DFT results

Within DFT (PBEsol), a neutral Zn_Cu center in tetragonal ZnCuS2 (space group P-4m2, tetragonal) (32-atom cell, from the pure elements) is found to have an energy of formation of -1.18 eV. InGa2Al2Sb5 (space group Cm) was studied in HSE03, where its theoretical maximum bandgap in the neighbourhood of the Fermi energy equals 0.430 eV and its theoretical E_LUMO − E_HOMO equals 0.430 eV. The (11-20) face of trigonal ordered In0.5Ga0.5N (space group P3m1, trigonal) (8.4 Å film) was studied in DFT (PBEsol), where its ionization energy equals 5.44 eV. A neutral V_Si center (5-fold site) in tetragonal Sc4BaSi3 (space group P4/mmm, tetragonal) (32-atom cell) was studied in DFT (PBE), where its average DOS within approximately ±0.4 eV of the Fermi level equals 0.841 states/eV per atom. Within DFT-LDA, Mg2ZnO3 (space group P21/m) is found to have a smallest interatomic separation of 2.070 Å. The (11-20) surface of Al4P2AsSb (space group R3m) (10.0 Å film) was studied in PET-OMAD-S (machine-learned potential), where its γ_surf equals 0.74 J/m^2. PbSiGe2 (space group R3m) was studied in DFT (PBE), where its average DOS within approximately ±0.2 eV of the Fermi level equals 0.160 states/eV per atom and its average v_F equals 6.133 10⁵ m/s. Within DFT (PBEsol), a neutral Al vacancy in T2-MgAl2C2 (space group P-3m1) (30-atom cell) (remark: doubtful: the moment doesn't fit the electron count, so bands are partly filled on this k-mesh) is found to have a total spin magnetic moment of the cell of 1.844 μ_B and a highest spin moment of any atom of 0.221 μ_B.